Calculated properties

* WP2 [C2/m, No. 12], +4.5% shear deformation between [010] and [001]: r2SCAN meta-GGA average DOS within approximately ±0.2 eV of the Fermi level 0.248 states/eV per atom, E(ε) − E(0) 7.456 meV/atom, shear stress τ 3.498 GPa
* As [Pm-3m, No. 221]: DFT-LDA (remark: doubtful) average DOS within approximately ±0.2 eV of the Fermi level 0.414 states/eV per atom
* MoSiC2 [P63mc, No. 186], (0001) in-plane biaxial strain of +2%, no out-of-plane cell relaxation: DFT (PBEsol) (remark: doubtful) average DOS within approximately ±0.2 eV of the Fermi level 0.346 states/eV per atom
* MnNi [R-3m, No. 166]: DFT (PBEsol) (remark: doubtful) average DOS within approximately ±0.2 eV of the Fermi level 1.664 states/eV per atom, Fermi velocity averaged over the Fermi surface 2.760 10⁵ m/s
* Pr2CN2O2 [P-3m1, No. 164], uniaxial [11-20] strain of +1.5%, laterally clamped: DFT (PBEsol) average DOS within approximately ±0.2 eV of the Fermi level 2.569 states/eV per atom, electron spin polarization in an energy window around EF 100 %, largest atomic spin magnetic moment 1.874 Bohr magnetons, E(ε) − E(0) 22.18 meV/atom, tension-positive uniaxial stress 3.056 GPa
* TiCoNiAl [P4mm, No. 99]: r2SCAN meta-GGA average DOS within approximately ±0.2 eV of the Fermi level 0.452 states/eV per atom, Fermi velocity averaged over the Fermi surface 4.124 10⁵ m/s, electron spin polarization in an energy window around EF 39.94 %, largest atomic spin magnetic moment 1.251 Bohr magnetons
* CaNi2P2 [I4/mmm, No. 139]: r2SCAN meta-GGA average DOS within approximately ±0.2 eV of the Fermi level 0.410 states/eV per atom
* CrTaC2 [P4/mmm, No. 123]: DFT (PBE) average DOS within approximately ±0.2 eV of the Fermi level 0.506 states/eV per atom, Fermi velocity averaged over the Fermi surface 3.371 10⁵ m/s, electron spin polarization in an energy window around EF 45.39 %, largest atomic spin magnetic moment 2.009 Bohr magnetons
* TiMoN [I41md, No. 109], uniaxial [100] strain of +2.4%, laterally clamped: DFT (PBE) average DOS within approximately ±0.2 eV of the Fermi level 0.844 states/eV per atom, E(ε) − E(0) 8.372 meV/atom, tension-positive uniaxial stress 8.728 GPa
* Zr3CN [R-3, No. 148], -0.8% [0001] uniaxial strain: r2SCAN meta-GGA average DOS within approximately ±0.2 eV of the Fermi level 0.703 states/eV per atom, E(ε) − E(0) 0.899 meV/atom, tension-positive uniaxial stress -2.391 GPa
* TaNbVN3 [P3m1, No. 156], +2% [1-100] uniaxial strain: MS2 average DOS within approximately ±0.2 eV of the Fermi level 0.091 states/eV per atom
* AlZrCN [P4/mmm, No. 123], (001)-plane biaxial strain: +0.75%: DFT (PBE) average DOS within approximately ±0.2 eV of the Fermi level 0.248 states/eV per atom, E(ε) − E(0) 1.833 meV/atom, mean in-plane stress σ∥ (positive = tensile) 3.482 GPa
* Sc3TiN4 [Pm-3m], on the lattice of YSc3N4: r2SCAN+rVV10 average DOS within approximately ±0.2 eV of the Fermi level 0.200 states/eV per atom, electron spin polarization in an energy window around EF 9.59 %, largest atomic spin magnetic moment 0.166 Bohr magnetons
* TaCoTi [P3m1, No. 156]: DFT (PBE) average DOS within approximately ±0.2 eV of the Fermi level 1.451 states/eV per atom, Fermi velocity averaged over the Fermi surface 1.990 10⁵ m/s, electron spin polarization in an energy window around EF 20.76 %, largest atomic spin magnetic moment 0.575 Bohr magnetons
* FeNi2 [I4/mmm, No. 139]: DFT (PBEsol) average DOS within approximately ±0.2 eV of the Fermi level 0.837 states/eV per atom, Fermi velocity averaged over the Fermi surface 3.578 10⁵ m/s, electron spin polarization in an energy window around EF -49.91 %, GH 101.0 GPa, Young's modulus (Voigt–Reuss–Hill average) 261.7 GPa, c11 378.0 GPa
* Mo4Al2CN [P-3m1]: DFT (PBEsol) average DOS within approximately ±0.2 eV of the Fermi level 0.790 states/eV per atom
* NbW2Mo2 [Fmmm, No. 69], (100) in-plane biaxial strain of +2%, no out-of-plane cell relaxation: DFT (PBE) average DOS within approximately ±0.2 eV of the Fermi level 0.503 states/eV per atom
* hcp Pd [P63/mmc], +6.75% shear strain between [1-100] and [0001]: r2SCAN meta-GGA average DOS within approximately ±0.2 eV of the Fermi level 2.174 states/eV per atom, Fermi velocity averaged over the Fermi surface 2.377 10⁵ m/s, E(ε) − E(0) 5.867 meV/atom, shear stress τ 1.660 GPa
* MnFeCoPd [Amm2, No. 38]: DFT (PBE) average DOS within approximately ±0.2 eV of the Fermi level 0.845 states/eV per atom, electron spin polarization in an energy window around EF -61.10 %, largest atomic spin magnetic moment 3.580 Bohr magnetons
* Os [P63/mmc, No. 194], external pressure of 5 GPa: DFT (PBEsol) average DOS within approximately ±0.2 eV of the Fermi level 0.572 states/eV per atom, Fermi velocity averaged over the Fermi surface 8.173 10⁵ m/s
* IrMn [Pm-3m, No. 221]: BLYP average DOS within approximately ±0.2 eV of the Fermi level 0.863 states/eV per atom, Fermi velocity averaged over the Fermi surface 3.389 10⁵ m/s, electron spin polarization in an energy window around EF 79.82 %, largest atomic spin magnetic moment 3.296 Bohr magnetons
* HfTi2VN4 [P2/m, No. 10], at the lattice parameters of HfTi2NbN4: DFT (PBE) average DOS within approximately ±0.2 eV of the Fermi level 0.439 states/eV per atom, electron spin polarization in an energy window around EF -5.57 %, largest atomic spin magnetic moment 1.308 Bohr magnetons
* MgLuIn3Tl3 [P-4m2]: DFT (PBEsol) average DOS within approximately ±0.2 eV of the Fermi level 0.510 states/eV per atom
* NiAs-type PdTe: r2SCAN meta-GGA average DOS within approximately ±0.2 eV of the Fermi level 0.474 states/eV per atom, Fermi velocity averaged over the Fermi surface 5.948 10⁵ m/s
* TaWSe2Te2 [P-6m2, No. 187], (0001)-plane biaxial strain: -0.75%: PBE+D3(BJ) average DOS within approximately ±0.2 eV of the Fermi level 0.806 states/eV per atom, E(ε) − E(0) 0.374 meV/atom, mean in-plane stress σ∥ (positive = tensile) -0.731 GPa
* HfTaCN [P3m1, No. 156]: DFT-LDA average DOS within approximately ±0.2 eV of the Fermi level 0.201 states/eV per atom, Fermi velocity averaged over the Fermi surface 4.887 10⁵ m/s
* TiNi austenite: DFT (PBEsol) average DOS within approximately ±0.2 eV of the Fermi level 1.370 states/eV per atom, Fermi velocity averaged over the Fermi surface 3.446 10⁵ m/s
* NaCl-type SnSb: revTPSS average DOS within approximately ±0.2 eV of the Fermi level 0.438 states/eV per atom, Fermi velocity averaged over the Fermi surface 13.70 10⁵ m/s
* delta-TiH2 [Fm-3m, No. 225], (110)-plane biaxial strain: -0.75%: r2SCAN meta-GGA average DOS within approximately ±0.2 eV of the Fermi level 0.500 states/eV per atom, Fermi velocity averaged over the Fermi surface 2.027 10⁵ m/s, E(ε) − E(0) -0.766 meV/atom, mean in-plane stress σ∥ (positive = tensile) 1.076 GPa
* Au4InGe [P-6m2, No. 187]: r2SCAN meta-GGA average DOS within approximately ±0.2 eV of the Fermi level 0.311 states/eV per atom
* Zn3Bi2 [Pn-3m], at 3 GPa: DFT (PBEsol) (remark: doubtful) average DOS within approximately ±0.2 eV of the Fermi level 0.250 states/eV per atom
* HfNiSi2 [P4/mmm, No. 123]: DFT (PBE) average DOS within approximately ±0.2 eV of the Fermi level 0.455 states/eV per atom, Fermi velocity averaged over the Fermi surface 5.180 10⁵ m/s